Formula  Symmetry  Case  Functional  Remark  Result
Ir1 Ni2 Pd1 Si2  No. 99  neutral antisite Ni on the Pd sublattice, 24-atom cell, from the pure elements  HSE06  doubtful: it includes the strain energy of another functional's geometry  energy of formation 0.68 eV
Al5 Cd1 Co6 Si3  No. 157  middle pair  OFR2  doubtful: it includes the strain energy of another functional's geometry  defect pairing energy (negative when pairing is favourable) -0.199 eV
In1 K3 P2  No. 72  Ga substituting for In, 25% Ga  DD-RSH-CAM  doubtful: differences from other cells or methods may come from unequal k-meshes, smearings or other settings  calculated largest energy gap near the Fermi level 1.833 eV; calculated gap between the highest occupied and lowest unoccupied levels 1.833 eV
Co4 Ir1  No. 87  (1 0 1) surface plane, 8.9 Å film  PBEsol  -  surface energy γ 2.89 J/m^2
Cd3 Mg1 O6 Zn2  No. 8  Ni substituting for Zn (site 1 of 2), 1 in 4  PBEsol  doubtful: the moment doesn't fit the electron count, so bands are partly filled on this k-mesh  calculated gap between the highest occupied and lowest unoccupied levels 0.000 eV
In5Ga2Sb7  F222  -  PET-MAD-S 1.6 (machine-learned potential)  -  heat of formation 0.00 eV/atom
2H-TaS₂  -  As substituting for Ta, 1 in 8  vdW-DF3-opt1  doubtful: the cells may differ in a second way, such as a distortion that only some of them made, so their differences needn't come from the stated change  mean density of states in a window of roughly ±0.4 eV centred on EF 0.514 states/eV per atom
Ag1 Cu4  No. 129  (0 0 1) surface plane, 17.1 Å film  EAM (force field)  -  surface energy γ 0.93 J/m^2